Calculated properties

Q: What does PBE give for MgCd$_2$O$_3$ (No. 8)?
A: The average distance between Cd and its 4 nearest neighbours is 2.227 Å.